Simulation summary

WC run on Ba2PtAl [R3m], (11-20) surface plane, 4.4 Å thick (remark: doubtful) finished: density of states within about 0.2 eV of the Fermi level = 0.502 states/eV per atom
HSE run on Ag14GaSn [Amm2], neutral vacant Ag site (VAg) (site 4 of 7), 32 atoms/cell finished: density of states within about 0.4 eV of the Fermi level = 0.251 states/eV per atom
r²SCAN run on Sc6Al2CN [I4/mmm] finished: lattice constant a = 6.296 Å, lattice constant c = 8.903 Å
SCAN run on La2Ir4InGa3 [P-4m2] finished: density of states within about 0.4 eV of the Fermi level = 0.439 states/eV per atom